DFT results

With r2SCAN+rVV10, we obtain for Cr2 Pd1 Rb2 Te4 [Fddd] an E_form of -0.65 eV/atom.
With r2SCAN+rVV10, we obtain for Mn3 P4 Ru1 Ti1 [P-1] an E_form of -0.71 eV/atom.
With r2SCAN+U, we obtain for Ge1 Mn2 O6 W1 [R3] an E_form of -1.93 eV/atom.
With r²SCAN, we obtain for MnGeO4 [Pmmm] an E_form of -1.91 eV/atom.
Calculations on LaNi2P4 [I4/mmm] with r²SCAN yield an E_form of -0.82 eV/atom.
With r2SCAN+U, we obtain for F1 O1 Rh1 [Pmn2_1] an E_form of -1.34 eV/atom.
With r2SCAN+rVV10, we obtain for C1 N3 P1 [C2] an E_form of -0.06 eV/atom.
With HSE06+D3, we obtain for N3Cl [Cmc21] an E_form of 0.75 eV/atom.